Simulation summary

With HSE06, we obtain for Mn_Ga–Sn_Ga in alpha-gallium mononitride (charge +1, spin 2, about C1 symmetry, nucleus: Sn with 4 N at 2.02 to 2.05 Å, part of the defect, 3.27 Å from the atom with the most spin) a Voronoi atomic spin population ρ of 0.008 electrons, a local s-channel spin population (PAW-sphere projection) of 0.003 electrons, a l = 1 component of the spin population in the atom's PAW sphere of 0.003 electrons, a d-orbital spin population in the atom's PAW sphere of 0.004 electrons and a Nf↑ − Nf↓ in the atom's PAW sphere of 0.001 electrons. Calculations on YMg2Cu9 [P63/mmc] (after r2SCAN structural relaxation) with r2SCAN yield a ballistic-limit conductance per cross-sectional area, current crossing the (0001) plane of 0.766 ×10¹⁵ S/m², a ballistic-limit conductance per cross-sectional area, current crossing the (10-10) plane of 0.424 ×10¹⁵ S/m², a ballistic-limit conductance per cross-sectional area, current crossing the (11-20) plane of 0.436 ×10¹⁵ S/m² and a ballistic-limit conductance per cross-sectional area, current crossing the (10-11) plane of 0.463 ×10¹⁵ S/m². With ωB97M-V//ωB97X-D3(BJ), we obtain for the gas-phase dissociation Se(tBu)2⁺ → Se(tBu) + tBu⁺ (remark: not checked against measurements) a 0 K dissociation energy of 1.29 eV. With CCSD(T)//ωB97X-D3(BJ), we obtain for the gas-phase ion-pair formation e⁻ + GaMe3(NCMe) → GaMe2(NCMe)⁺ + CH3⁻ + e⁻ (NCMe: acetonitrile) (remark: not checked against measurements) a thermodynamic energy threshold E_thr at 0 K of 7.98 eV.